Calculations on the gas-phase addition of H2 to MoO2Cl2 to form Mo(OH)2Cl2 with PBE0-D3(BJ)//ωB97X-D3(BJ) (remark: not checked against measurements) yield a ΔH‡(298 K) relative to separated reactants on the singlet surface of 190.9 kJ mol⁻¹.
With ωB97M(2)//PBE0-D3(BJ), we obtain for the gas-phase reaction GeH3(NHMe) → GeH4 + HN=CH2 (remark: not checked against measurements) a ΔH^‡(298 K), single step of 351.4 kJ mol⁻¹.
With PBE0-D3(BJ)//ωB97M-V, we obtain for the gas-phase reaction GeH3(nPr) → GeH4 + propene (remark: not checked against measurements) a ΔH^‡(298 K), single step of 320.8 kJ mol⁻¹.
Calculations on the gas-phase reaction MoBr4 + H2 → MoHBr3 + HBr with CCSD(T)//ωB97M-V (remark: not checked against measurements; oxidative addition wasn't searched) yield a H_TS − ΣH(separated reactants) at 298 K, one step of 121.2 kJ mol⁻¹.
With PW6B95-D3(BJ)//ωB97X-D3(BJ), we obtain for the gas-phase reaction SiH3CH3 + HCl → SiH3Cl + CH4 (remark: the same calculation in ωB97M-V missed its lab check on activation energies) a ΔH‡(298 K) relative to separated reactants on the singlet surface of 160.2 kJ mol⁻¹.
With CCSD(T)//PBE0-D3(BJ), we obtain for the gas-phase reaction ZrBr4 + NH3 → ZrBr3(NH2) + HBr (remark: not checked against measurements; the barrier from the reactants' complex may be much higher) a H_TS − ΣH(separated reactants) at 298 K, one step of 78.3 kJ mol⁻¹.
Calculations on the gas-phase protolysis Pt(MeCp)(CH3)3 + H2O2 → Pt(MeCp)(CH3)2(OOH) + CH4 with r²SCAN-D4//ωB97X-D3(BJ) (remark: the same calculation in ωB97M-V missed its lab check on activation energies) yield a ΔH‡(298 K) relative to separated reactants on the singlet surface of 120.4 kJ mol⁻¹.
With r²SCAN-D4//ωB97X-D3(BJ), we obtain for the gas-phase oxidative addition Pt(CH3)2(cod) + CH3OH → PtH(CH3O)(CH3)2(cod) (cod: 1,5-cyclooctadiene) (remark: the same calculation in ωB97M-V missed its lab check on activation energies; part of the path wasn't followed, so the barrier may be higher) a ΔH‡(298 K) relative to separated reactants on the singlet surface of 166.1 kJ mol⁻¹.
With r²SCAN-D4//ωB97X-D3(BJ), we obtain for the homogeneous gas-phase silylation step Al(CH3)2Cl + Si2H6 → Al(SiH3)(CH3)Cl + SiH3CH3 (remark: not checked against measurements) a ΔH‡(298 K) relative to separated reactants on the singlet surface of 120.2 kJ mol⁻¹.
Calculations on the gas-phase reaction AsEt3 + HF → AsEt2F + C2H6 with ωB97M-V//PBE0-D3(BJ) (remark: not checked against measurements; the barrier from the reactants' complex may be much higher) yield a H_TS − ΣH(separated reactants) at 298 K, one step of 194.5 kJ mol⁻¹, a ΔG‡ (298 K, 1 bar), one step, relative to separated reactants of 236 kJ mol⁻¹, a ΔG‡ (500 K, 1 bar), one step, relative to separated reactants of 264 kJ mol⁻¹ and a ΔG‡ (700 K, 1 bar), one step, relative to separated reactants of 292 kJ mol⁻¹.
With PBE0-D3(BJ), we obtain for the gas-phase reaction Al(C2H5)2Br → AlH(C2H5)Br + C2H4 (remark: the same calculation in ωB97M-V missed its lab check on main-group barriers; the saddle lies below the separated products) a ΔH‡_298 (single step) of 131.7 kJ mol⁻¹ and a one-step entropy of activation (298 K, 1 bar) of -12 J/(mol K).
Calculations on the gas-phase reaction As(OtBu)3 → As(OH)(OtBu)2 + Me2C=CH2 with PBE0-D3(BJ) (remark: not checked against measurements) yield a ΔH^‡(298 K), single step of 209.4 kJ mol⁻¹ and an activation entropy ΔS‡ at T = 298 K and p = 1 bar for a single step of 18 J/(mol K).
Calculations on the gas-phase reaction In(NiPr2)3 → In(NHiPr)(NiPr2)2 + propene with ωB97M-V//PBE0-D3(BJ) (remark: not checked against measurements) yield a ΔH^‡(298 K), single step of 246.3 kJ mol⁻¹, a single-step Gibbs free energy barrier at 298 K and 1 bar of 247 kJ mol⁻¹, a single-step Gibbs free energy barrier at 500 K and 1 bar of 247 kJ mol⁻¹ and a single-step Gibbs free energy barrier at 700 K and 1 bar of 247 kJ mol⁻¹.
With PBE0-D3(BJ)//ωB97X-D3(BJ), we obtain for the gas-phase protolysis MoH2Cp2 + HI → MoH2CpI + CpH (remark: the same calculation in ωB97M-V missed its lab check on activation energies; the saddle lies below the separated products) a ΔH‡(298 K) relative to separated reactants on the singlet surface of 72.6 kJ mol⁻¹.
Calculations on the gas-phase reaction HN(CH3)2 + Si(OCH3)(OSiH3)3 → Si(OH)(OSiH3)3 + N(CH3)3 (second reactant: a molecular model of a methoxy group; surface modeled: silica) with ωB97M-V//ωB97X-D3(BJ) (remark: not checked against measurements) yield a ΔH‡(298 K) relative to separated reactants on the singlet surface of 251.1 kJ mol⁻¹.
Calculations on the gas-phase insertion Pt(MeCp)(CH3)3 + SiCl2 → Pt(SiCl2CH3)(MeCp)(CH3)2 with ωB97M-V//ωB97X-D3(BJ) (remark: this method missed its lab check on activation energies) yield a ΔH‡(298 K) relative to separated reactants on the singlet surface of 103.5 kJ mol⁻¹.
Calculations on the bimolecular oxidative-addition reaction between Pt(PF3)3(g) and Si2H6(g) producing Pt(SiH3)2(PF3)3(g) with r²SCAN-D4//ωB97X-D3(BJ) (remark: the same calculation in ωB97M-V missed its lab check on activation energies) yield a ΔH‡(298 K) relative to separated reactants on the singlet surface of 11.8 kJ mol⁻¹.
Calculations on the gas-phase reaction CH3CHCCCH2 → CH3CCCCH + H2 with r²SCAN-D4//PBE0-D3(BJ) (remark: the same calculation in ωB97M-V missed its lab check on main-group barriers) yield a ΔH‡_298 (single step) of 322.1 kJ mol⁻¹.
With ωB97M-V//ωB97X-D3(BJ), we obtain for the gas-phase reaction SiCl(CH3)3 + CH3OH → SiCl(CH3)2(OCH3) + CH4 (remark: this method missed its lab check on activation energies) a ΔH‡(298 K) relative to separated reactants on the singlet surface of 154.9 kJ mol⁻¹.
With optB88-vdW//PBE0-D3(BJ), we obtain for the gas-phase reaction Al(CH3)2Cp → Al(CH2)Cp + CH4 (remark: the same calculation in ωB97M-V missed its lab check on main-group barriers) a ΔH‡_298 (single step) of 283.7 kJ mol⁻¹.
With ωB97M-V//PBE0-D3(BJ), we obtain for the gas-phase reaction GaMe2Cl + HF → GaMeFCl + CH4 (remark: not checked against measurements; the barrier from the reactants' complex may be much higher) a H_TS − ΣH(separated reactants) at 298 K, one step of 36.1 kJ mol⁻¹, a ΔG‡ (298 K, 1 bar), one step, relative to separated reactants of 77 kJ mol⁻¹, a ΔG‡ (500 K, 1 bar), one step, relative to separated reactants of 105 kJ mol⁻¹ and a ΔG‡ (700 K, 1 bar), one step, relative to separated reactants of 133 kJ mol⁻¹.
Calculations on the gas-phase ligand exchange Ni(CH2CHCH2)Cp + SiH3N(CH3)2 → Ni(N(CH3)2)Cp + SiH3CH2CHCH2 with ωB97M-V//ωB97X-D3(BJ) (remark: not checked against measurements) yield a ΔH‡(298 K) relative to separated reactants on the triplet surface of 106.5 kJ mol⁻¹.
With ωB97M-V//ωB97X-D3(BJ), we obtain for the gas-phase reaction Si(CH3)3(NHSi(CH3)3) + Si(OH)3(Si(OH)3) → Si(CH3)3(Si(OH)3) + Si(CH3)3(NHSi(OH)3) (second reactant: a molecular model of an oxygen vacancy, which is an Si-Si bond; surface modeled: silica) (remark: not checked against measurements) a ΔH‡(298 K) relative to separated reactants on the singlet surface of 102.0 kJ mol⁻¹.
Calculations on the homogeneous gas reaction in which Sn(CH3)4 and AlH3 swap ligands to yield SnH(CH3)3 and AlH2(CH3) with ωB97M-V//ωB97X-D3(BJ) (remark: not checked against measurements) yield a ΔH‡(298 K) relative to separated reactants on the singlet surface of 22.4 kJ mol⁻¹.
Calculations on the gas-phase reaction NiBr2 + H2 → NiHBr + HBr with ωB97M-V//PBE0-D3(BJ) (remark: not checked against measurements; the saddle lies below the separated products; oxidative addition wasn't searched) yield a H_TS − ΣH(separated reactants) at 298 K, one step of 118.8 kJ mol⁻¹, a ΔG‡ (298 K, 1 bar), one step, relative to separated reactants of 141 kJ mol⁻¹, a ΔG‡ (500 K, 1 bar), one step, relative to separated reactants of 156 kJ mol⁻¹ and a ΔG‡ (700 K, 1 bar), one step, relative to separated reactants of 171 kJ mol⁻¹.
Calculations on the gas-phase reaction Cd(NEt2)2 → CdH(NEt2) + EtN=CHMe with PBE0-D3(BJ) (remark: not checked against measurements) yield a ΔH^‡(298 K), single step of 171.1 kJ mol⁻¹ and an activation entropy ΔS‡ at T = 298 K and p = 1 bar for a single step of -8 J/(mol K).
Calculations on the gas-phase reaction AlMe2Cl + NH3 → AlMeCl(NH2) + CH4 with PBE0-D3(BJ) (remark: not checked against measurements; the barrier from the reactants' complex may be much higher) yield a H_TS − ΣH(separated reactants) at 298 K, one step of 4.0 kJ mol⁻¹ and a ΔS_act at 298 K, 1 bar (one step, reactants at infinite separation) of -154 J/(mol K).
Calculations on the gas-phase reaction HF + cyclo[CH2SiH2CH2SiH2] → CH3SiH2CH2SiH2F (second reactant: a molecular model of a carbosilane ring of two Si; surface modeled: a low-k organosilicate) with PBE0-D3(BJ)//ωB97X-D3(BJ) (remark: not checked against measurements) yield a ΔH‡(298 K) relative to separated reactants on the singlet surface of 89.2 kJ mol⁻¹.
With CCSD(T)//ωB97X-D3(BJ), we obtain for the homogeneous gas reaction in which TiCl4 and Si2H6 swap ligands to yield TiHCl3 and SiH3SiH2Cl (remark: not checked against measurements; its basis overbinds saddles with such heavy atoms, so the barrier is probably too low) a ΔH‡(298 K) relative to separated reactants on the singlet surface of 120.6 kJ mol⁻¹.
Calculations on the gas-phase reaction ZrCl3(OiPr) → ZrHCl3 + Me2CO with r²SCAN-D4//PBE0-D3(BJ) (remark: not checked against measurements; the saddle lies below the separated products; a structure keeps a stray imaginary mode) yield a ΔH^‡(298 K), single step of 184.5 kJ mol⁻¹.
Calculations on the gas-phase reaction AlCl2(OEt) → AlHCl2 + MeCHO with r²SCAN-D4//PBE0-D3(BJ) (remark: not checked against measurements; the saddle lies below the separated products) yield a ΔH^‡(298 K), single step of 130.4 kJ mol⁻¹.
Calculations on the gas-phase reaction W(OMe)6 + NH3 → W(NH2)(OMe)5 + MeOH with ωB97M(2)//PBE0-D3(BJ) (remark: not checked against measurements; the barrier from the reactants' complex may be much higher) yield a H_TS − ΣH(separated reactants) at 298 K, one step of 81.1 kJ mol⁻¹.